Calculated properties

* 4H-silicon carbide, Si-site Ru, 4H polytype, Si(h) site, q = +1, 1 unpaired electron, no phonon-carrier scattering, defect concentration 1×10²⁰ cm⁻³, directionally averaged: PBEsol (partly with r2SCAN force constants) + T-matrix and Boltzmann transport (remark: the same calculation in r2SCAN missed its lab check on dopants that give free carriers; the defect's scattering is probably a little low; leaves out scattering by the defect's spin or reorientation; rough, as its electronic state depends on the k-points; the force constants are rough; sensitive to a small gap between the defect's levels) lattice thermal conductivity (T = 300 K, boundary mean free path Λb = 20 nm) 24.2 W/m·K, lattice thermal conductivity (T = 300 K, boundary mean free path Λb = 100 nm) 49.3 W/m·K, lattice thermal conductivity (T = 300 K, boundary mean free path Λb = 1000 nm) 78.8 W/m·K